DFT results

PBE+D3 run on In2SeS [R3m] finished: hole mass (harmonic mean over directions) = 0.214 m_e
RPBE+D3 run on AlBNAs [P-6m2] finished: hole mass (harmonic mean over directions) = 0.162 m_e
r²SCAN run on monoclinic Cu2InGaO4 [C2/m, No. 12] (remark: doubtful) finished: hole mass (harmonic mean over directions) = 2.934 m_e
GGA-PBEsol run on monoclinic Y3Sc2InN6 [Cm, No. 8] finished: hole mass (harmonic mean over directions) = 0.544 m_e
GGA-PBE run on monoclinic Si2GeN4 [P2_1/m, No. 11], +1.2% shear deformation between [100] and [010] finished: hole mass (harmonic mean over directions) = 1.151 m_e, energy relative to the unstrained cell = 0.415 meV/atom, shear stress = 0.977 GPa
GGA-PBEsol run on hexagonal Be2YN2Cl [P-6m2, No. 187], -1.6% equibiaxial strain in (0001) (remark: doubtful) finished: hole mass (harmonic mean over directions) = 1.042 m_e
AM05 run on rocksalt lead sulfide, at 1 GPa finished: hole mass (harmonic mean over directions) = 0.116 m_e [lab value: PbS (Fm-3m) at ambient pressure: hole mass 0.1 m_e (approximate)]
GGA-PBE run on orthorhombic ZrTi3O8 [C222, No. 21] (remark: doubtful) finished: hole mass (harmonic mean over directions) = 2.420 m_e
rev-vdW-DF2 run on rhombohedral Ga2AlB3N6 [R3, No. 146] finished: hole mass (harmonic mean over directions) = 1.174 m_e
r²SCAN+D3(BJ) run on hexagonal GeO2 (germanium dioxide) [P6_222, No. 180], in the TiO2 lattice (remark: doubtful) finished: hole mass (harmonic mean over directions) = 4.391 m_e
GGA-PBE run on monoclinic Cd3STe2 [Cm, No. 8], +1.2% equibiaxial strain in (001) (remark: doubtful: the gap is so narrow that the bands may be inverted) finished: hole mass (harmonic mean over directions) = 0.136 m_e
GGA-PBEsol run on GeHfO4 [Cmmm] finished: hole mass (harmonic mean over directions) = 1.696 m_e
r²SCAN run on tetragonal La2ScAlO6 [P4/mmm, No. 123] finished: hole mass (harmonic mean over directions) = 0.760 m_e
DFT-LDA run on rhombohedral ScAl5N6 [R3, No. 146], under biaxial strain of +3% in the (11-20) plane, other dimensions fixed (remark: doubtful) finished: hole mass (harmonic mean over directions) = 2.181 m_e
PBE+D3(BJ) run on monoclinic WMo3S6Se2 [Cm, No. 8], +1.5% equibiaxial strain in (100) finished: hole mass (harmonic mean over directions) = 0.702 m_e, energy relative to the unstrained cell = 6.246 meV/atom, mean in-plane stress, positive in tension = 3.817 GPa
GGA-PBEsol run on HgZn3S4 [P3m1], +1.5% biaxial strain in the (0001) plane finished: hole mass (harmonic mean over directions) = 0.348 m_e